| formula | space group | case | method | remark | result |
|---|---|---|---|---|---|
| cubic diamond (C) | - | substitutional Li, charge 0, spin 3/2, about C3v symmetry, nucleus: C with 4 C at 1.53 to 1.55 Å, 5.3 Å from the atom with the most spin, mean of 3 alike | PBEsol on HSE06 geometries | - | isotropic ¹³C hyperfine coupling a 7.52 MHz; axial ¹³C hyperfine coupling b (A∥ = a + 2b) 1.64 MHz; net spin on the atom (in its Voronoi cell) 0.035 electrons |
| 4H-SiC | - | B-S pair (B_C–S_C), 4H polytype, charge 0, spin 1/2, on the hexagonal site of C and the quasi-cubic site of C, about C1 symmetry, nucleus: C with 4 Si at 1.84 to 1.90 Å, 1.84 Å from the atom with the most spin | PBEsol on HSE06 geometries | probably depends on the cell's size; rough, as it's sensitive to the k-mesh | isotropic ¹³C hyperfine coupling a 27.4 MHz; axial ¹³C hyperfine coupling b (A∥ = a + 2b) 1.23 MHz |
| alpha-Al2O3 | - | C-Ga pair (C_O–Ga_Al), charge +1, spin 1/2, about C1 symmetry, nucleus: C with 1 O at 1.52 Å, 2 Al at 1.94 to 2.04 Å and 1 Ga at 2.01 Å, part of the defect and with the most spin | DD-PBE0 on HSE06 geometries | this charge is never the stable one | isotropic ¹³C hyperfine coupling a 66.6 MHz; axial ¹³C hyperfine coupling b (A∥ = a + 2b) 69.2 MHz; net spin on the atom (in its Voronoi cell) 0.675 electrons |
| alpha-quartz SiO2 | P3221 | C on Si's site next to Zr on Si's site, charge +1, spin 1/2, about C1 symmetry, nucleus: C with 3 O at 1.25 to 1.30 Å, part of the defect, 2.61 Å from the atom with the most spin | DFT-HSE06 | - | isotropic ¹³C hyperfine coupling a -0.25 MHz; axial ¹³C hyperfine coupling b (A∥ = a + 2b) 1.03 MHz; net spin on the atom (in its Voronoi cell) 0.001 electrons |
| monoclinic HfO2 | P21/c | C-Li pair (C_O–Li_i), charge 0, spin 1/2, on the O site with 4 Hf at a mean 2.20 Å, about C1 symmetry, nucleus: C with 1 Li at 2.09 Å and 4 Hf at 2.17 to 2.31 Å, part of the defect and with the most spin | DD-PBE0 on HSE06 geometries | - | isotropic ¹³C hyperfine coupling a 29.3 MHz; axial ¹³C hyperfine coupling b (A∥ = a + 2b) 58.3 MHz; net spin on the atom (in its Voronoi cell) 0.692 electrons |
| HfZrO4 | Pc | C on O's site next to Ga on Hf's site, polar orthorhombic phase, Hf and Zr in alternate (001) planes, charge 0, spin 1/2, on the O site with 2 Hf and 1 Zr at a mean 2.11 Å, about C1 symmetry, nucleus: C with 1 O at 1.44 Å, 1 Ga at 1.90 Å and 1 Zr at 2.31 Å, part of the defect and with the most spin | DFT-HSE06 | this charge is never the stable one | isotropic ¹³C hyperfine coupling a 92.5 MHz; axial ¹³C hyperfine coupling b (A∥ = a + 2b) 69.8 MHz; net spin on the atom (in its Voronoi cell) 0.760 electrons; net s spin on the atom (in its PAW sphere) 0.026 electrons; net p spin on the atom (in its PAW sphere) 0.376 electrons |